- LuMo6S8 (R-3), r2SCAN structure: HSE06 + Boltzmann transport with a constant relaxation time (remark: the same calculation in r2SCAN missed its lab check on Hall coefficients for a constant mean free path; so anisotropic that a polycrystal's value can lie far from the mean) ordinary weak-field Hall coefficient at 295 K (negative if electron-like) (field along a) 14.4 ×10⁻¹⁰ m³/C, ordinary weak-field Hall coefficient at 295 K (negative if electron-like) (field along c) 48.7 ×10⁻¹⁰ m³/C, ordinary weak-field Hall coefficient at 295 K (negative if electron-like) (averaged over directions) 25.8 ×10⁻¹⁰ m³/C
- Bi4I (C2/m), r2SCAN structure, axes b < c < a: LAK + Boltzmann transport with a constant relaxation time (remark: the same calculation in r2SCAN missed its lab check on Hall coefficients for a constant mean free path; without dispersion, so weakly bound layers or chains may lie too far apart; the mean Hall coefficient's sign depends on the scattering that is assumed; so anisotropic that a polycrystal's value can lie far from the mean) ordinary weak-field Hall coefficient at 295 K (negative if electron-like) (averaged over directions) -7.62 ×10⁻¹⁰ m³/C
- Sn2CuLi2 (I41/amd, No. 141), after r2SCAN structural relaxation: LAK + Boltzmann transport with a constant mean free path (remark: the same calculation in r2SCAN missed its lab check) ordinary weak-field Hall coefficient at 295 K (negative if electron-like) (field along a) 6.25 ×10⁻¹⁰ m³/C, ordinary weak-field Hall coefficient at 295 K (negative if electron-like) (field along c) 2.33 ×10⁻¹⁰ m³/C, ordinary weak-field Hall coefficient at 295 K (negative if electron-like) (averaged over directions) 4.95 ×10⁻¹⁰ m³/C
- LaRu3B2 (P6/mmm), r2SCAN structure: HSE06 + Boltzmann transport with a constant relaxation time (remark: the same calculation in r2SCAN missed its lab check on Hall coefficients for a constant mean free path) ordinary weak-field Hall coefficient at 295 K (negative if electron-like) (field along a) 0.827 ×10⁻¹⁰ m³/C, ordinary weak-field Hall coefficient at 295 K (negative if electron-like) (field along c) 0.111 ×10⁻¹⁰ m³/C, ordinary weak-field Hall coefficient at 295 K (negative if electron-like) (averaged over directions) 0.588 ×10⁻¹⁰ m³/C
- LiGe (I41/a, No. 88), after r2SCAN structural relaxation: r²SCAN + Boltzmann transport with a constant relaxation time (remark: this method missed its lab check on Hall coefficients for a constant mean free path; its Fermi surface is small, so slight doping could change this greatly; a component's sign depends on the scattering that is assumed) ordinary weak-field Hall coefficient at 295 K (negative if electron-like) (field along a) -55.7 ×10⁻¹⁰ m³/C, ordinary weak-field Hall coefficient at 295 K (negative if electron-like) (field along c) 23.4 ×10⁻¹⁰ m³/C, ordinary weak-field Hall coefficient at 295 K (negative if electron-like) (averaged over directions) -29.4 ×10⁻¹⁰ m³/C
- cubic NiP2 (Pa-3), r2SCAN structure: PBEsol + Boltzmann transport with a constant relaxation time (remark: the same calculation in r2SCAN missed its lab check on Hall coefficients for a constant mean free path; it has a gap, or nearly one, in some functional, so may be no metal) ordinary weak-field Hall coefficient at 295 K (negative if electron-like) 139 ×10⁻¹⁰ m³/C
- kingstonite (Rh3S4) (C2/m), r2SCAN structure, axes c < a < b: r²SCAN with spin–orbit coupling + Boltzmann transport with a constant mean free path (remark: the same calculation in r2SCAN missed its lab check; the mean Hall coefficient's sign depends on the scattering that is assumed) ordinary weak-field Hall coefficient at 295 K (negative if electron-like) (averaged over directions) 11.3 ×10⁻¹⁰ m³/C
- Li2IrGa (F-43m): RPBE + Boltzmann transport with electron-phonon scattering (remark: the same calculation in r2SCAN missed its lab check on Hall coefficients for a constant mean free path) ordinary weak-field Hall coefficient at 295 K (negative if electron-like) 0.802 ×10⁻¹⁰ m³/C, phonon-limited Hall mobility at 295 K 11 cm²/(V s)
- Ag4SrSb2 (R-3m, No. 166), after r2SCAN structural relaxation: PBEsol + Boltzmann transport with a constant mean free path (remark: the same calculation in r2SCAN missed its lab check; the mean Hall coefficient's sign depends on the scattering that is assumed) ordinary weak-field Hall coefficient at 295 K (negative if electron-like) (field along a) -25.3 ×10⁻¹⁰ m³/C, ordinary weak-field Hall coefficient at 295 K (negative if electron-like) (field along c) 16.7 ×10⁻¹⁰ m³/C, ordinary weak-field Hall coefficient at 295 K (negative if electron-like) (averaged over directions) -11.3 ×10⁻¹⁰ m³/C
- ordered Mg0.75Hg0.25 (P63/mmc, No. 194), after r2SCAN structural relaxation: r²SCAN with spin–orbit coupling + Boltzmann transport with a constant mean free path (remark: the same calculation in r2SCAN missed its lab check; a component's sign depends on the scattering that is assumed) ordinary weak-field Hall coefficient at 295 K (negative if electron-like) (field along a) -9.00 ×10⁻¹⁰ m³/C, ordinary weak-field Hall coefficient at 295 K (negative if electron-like) (field along c) -1.71 ×10⁻¹⁰ m³/C, ordinary weak-field Hall coefficient at 295 K (negative if electron-like) (averaged over directions) -6.57 ×10⁻¹⁰ m³/C
- PbCa (P4/mmm, No. 123): PBEsol + Boltzmann transport with electron-phonon scattering (remark: the same calculation in r2SCAN missed its lab check on Hall coefficients for a constant mean free path; the lattice has imaginary phonons at 295 K in one or more functionals; so anisotropic that a polycrystal's value can lie far from the mean; the phonons aren't converged) ordinary weak-field Hall coefficient at 295 K (negative if electron-like) (field along a) 0.430 ×10⁻¹⁰ m³/C, ordinary weak-field Hall coefficient at 295 K (negative if electron-like) (field along c) -0.528 ×10⁻¹⁰ m³/C, ordinary weak-field Hall coefficient at 295 K (negative if electron-like) (averaged over directions) 0.111 ×10⁻¹⁰ m³/C, phonon-limited Hall mobility at 295 K (from the means over directions) 0.69 cm²/(V s)
- Sn2Au2Ba (P4/nmm, No. 129), after r2SCAN structural relaxation: LAK + Boltzmann transport with a constant mean free path (remark: the same calculation in r2SCAN missed its lab check; so anisotropic that a polycrystal's value can lie far from the mean) ordinary weak-field Hall coefficient at 295 K (negative if electron-like) (field along a) 3.78 ×10⁻¹⁰ m³/C, ordinary weak-field Hall coefficient at 295 K (negative if electron-like) (field along c) -1.50 ×10⁻¹⁰ m³/C, ordinary weak-field Hall coefficient at 295 K (negative if electron-like) (averaged over directions) 2.02 ×10⁻¹⁰ m³/C
- damiaoite (In2Pt), after r2SCAN structural relaxation: r²SCAN with spin–orbit coupling + Boltzmann transport with a constant mean free path (remark: the same calculation in r2SCAN missed its lab check) ordinary weak-field Hall coefficient at 295 K (negative if electron-like) 0.675 ×10⁻¹⁰ m³/C
- Ru2SrAs2 (I4/mmm, No. 139), after r2SCAN structural relaxation: PBEsol + Boltzmann transport with a constant mean free path (remark: the same calculation in r2SCAN missed its lab check; the mean Hall coefficient's sign depends on the scattering that is assumed) ordinary weak-field Hall coefficient at 295 K (negative if electron-like) (field along a) 4.58 ×10⁻¹⁰ m³/C, ordinary weak-field Hall coefficient at 295 K (negative if electron-like) (field along c) -6.73 ×10⁻¹⁰ m³/C, ordinary weak-field Hall coefficient at 295 K (negative if electron-like) (averaged over directions) 0.805 ×10⁻¹⁰ m³/C
- Ga (Cmcm, No. 63), crystal structure from r2SCAN, cell edges a, c, b in order of increasing length: LAK + Boltzmann transport with a constant relaxation time (remark: the same calculation in r2SCAN missed its lab check on Hall coefficients for a constant mean free path; the lattice has imaginary phonons at 295 K in one or more functionals; the mean Hall coefficient's sign depends on the scattering that is assumed) ordinary weak-field Hall coefficient at 295 K (negative if electron-like) (field along a) 0.077 ×10⁻¹⁰ m³/C, ordinary weak-field Hall coefficient at 295 K (negative if electron-like) (field along b) 0.301 ×10⁻¹⁰ m³/C, ordinary weak-field Hall coefficient at 295 K (negative if electron-like) (field along c) 0.133 ×10⁻¹⁰ m³/C, ordinary weak-field Hall coefficient at 295 K (negative if electron-like) (averaged over directions) 0.170 ×10⁻¹⁰ m³/C
- B2 PdSc, after r2SCAN structural relaxation: PBEsol + Boltzmann transport with a constant mean free path (remark: the same calculation in r2SCAN missed its lab check) ordinary weak-field Hall coefficient at 295 K (negative if electron-like) -0.605 ×10⁻¹⁰ m³/C
- NiHfSi (Pnma, No. 62), DFT-r2SCAN optimised structure, b_0 < a_0 < c_0: r²SCAN with spin–orbit coupling + Boltzmann transport with a constant mean free path (remark: the same calculation in r2SCAN missed its lab check; a component's sign depends on the scattering that is assumed) ordinary weak-field Hall coefficient at 295 K (negative if electron-like) (field along a) -159 ×10⁻¹⁰ m³/C, ordinary weak-field Hall coefficient at 295 K (negative if electron-like) (field along b) 3.34 ×10⁻¹⁰ m³/C, ordinary weak-field Hall coefficient at 295 K (negative if electron-like) (field along c) 60.5 ×10⁻¹⁰ m³/C, ordinary weak-field Hall coefficient at 295 K (negative if electron-like) (averaged over directions) -31.8 ×10⁻¹⁰ m³/C
- LuAu2 (I4/mmm), r2SCAN structure: LAK + Boltzmann transport with a constant relaxation time (remark: the same calculation in r2SCAN missed its lab check on Hall coefficients for a constant mean free path) ordinary weak-field Hall coefficient at 295 K (negative if electron-like) (field along a) -3.54 ×10⁻¹⁰ m³/C, ordinary weak-field Hall coefficient at 295 K (negative if electron-like) (field along c) 0.941 ×10⁻¹⁰ m³/C, ordinary weak-field Hall coefficient at 295 K (negative if electron-like) (averaged over directions) -2.04 ×10⁻¹⁰ m³/C
- SnRhZr (P-62c, No. 190), after r2SCAN structural relaxation: r²SCAN with spin–orbit coupling + Boltzmann transport with a constant relaxation time (remark: the same calculation in r2SCAN missed its lab check on Hall coefficients for a constant mean free path; so anisotropic that a polycrystal's value can lie far from the mean) ordinary weak-field Hall coefficient at 295 K (negative if electron-like) (field along a) -7.71 ×10⁻¹⁰ m³/C, ordinary weak-field Hall coefficient at 295 K (negative if electron-like) (field along c) -3.39 ×10⁻¹⁰ m³/C, ordinary weak-field Hall coefficient at 295 K (negative if electron-like) (averaged over directions) -6.27 ×10⁻¹⁰ m³/C
- alpha-Ti: PBEsol + Boltzmann transport with electron-phonon scattering (remark: the same calculation in r2SCAN missed its lab check on Hall coefficients for a constant mean free path; the lattice has imaginary phonons at 295 K in one or more functionals) ordinary weak-field Hall coefficient at 295 K (negative if electron-like) (field along a) -0.900 ×10⁻¹⁰ m³/C, ordinary weak-field Hall coefficient at 295 K (negative if electron-like) (field along c) 1.68 ×10⁻¹⁰ m³/C, ordinary weak-field Hall coefficient at 295 K (negative if electron-like) (averaged over directions) -0.040 ×10⁻¹⁰ m³/C
- Ni4B3 (C2/c), r2SCAN structure, axes b < a < c: LAK + Boltzmann transport with a constant relaxation time (remark: the same calculation in r2SCAN missed its lab check on Hall coefficients for a constant mean free path; a component's sign depends on the scattering that is assumed) ordinary weak-field Hall coefficient at 295 K (negative if electron-like) (averaged over directions) 0.486 ×10⁻¹⁰ m³/C
- Ni2Ge (P63/mmc, No. 194), after r2SCAN structural relaxation: LAK + Boltzmann transport with a constant mean free path (remark: the same calculation in r2SCAN missed its lab check; the lattice has imaginary phonons at 295 K in one or more functionals) ordinary weak-field Hall coefficient at 295 K (negative if electron-like) (field along a) 0.560 ×10⁻¹⁰ m³/C, ordinary weak-field Hall coefficient at 295 K (negative if electron-like) (field along c) 1.05 ×10⁻¹⁰ m³/C, ordinary weak-field Hall coefficient at 295 K (negative if electron-like) (averaged over directions) 0.723 ×10⁻¹⁰ m³/C
- BaLi2Si (Pmmn, No. 59), crystal structure from r2SCAN, cell edges a, c, b in order of increasing length: PBEsol + Boltzmann transport with a constant relaxation time (remark: the same calculation in r2SCAN missed its lab check on Hall coefficients for a constant mean free path; the mean Hall coefficient's sign depends on the scattering that is assumed; so anisotropic that a polycrystal's value can lie far from the mean) ordinary weak-field Hall coefficient at 295 K (negative if electron-like) (field along a) -55.3 ×10⁻¹⁰ m³/C, ordinary weak-field Hall coefficient at 295 K (negative if electron-like) (field along b) -54.5 ×10⁻¹⁰ m³/C, ordinary weak-field Hall coefficient at 295 K (negative if electron-like) (field along c) 83.7 ×10⁻¹⁰ m³/C, ordinary weak-field Hall coefficient at 295 K (negative if electron-like) (averaged over directions) -8.74 ×10⁻¹⁰ m³/C
- Al2Fe3Si4 (Cmcm, No. 63), crystal structure from r2SCAN, cell edges a, c, b in order of increasing length: r²SCAN + Boltzmann transport with a constant mean free path (remark: this method missed its lab check; so anisotropic that a polycrystal's value can lie far from the mean; numerically unsure, as it hardly conducts in one direction) ordinary weak-field Hall coefficient at 295 K (negative if electron-like) (field along a) 72.5 ×10⁻¹⁰ m³/C, ordinary weak-field Hall coefficient at 295 K (negative if electron-like) (field along b) 4.35 ×10⁻¹⁰ m³/C, ordinary weak-field Hall coefficient at 295 K (negative if electron-like) (field along c) 6.00 ×10⁻¹⁰ m³/C, ordinary weak-field Hall coefficient at 295 K (negative if electron-like) (averaged over directions) 27.6 ×10⁻¹⁰ m³/C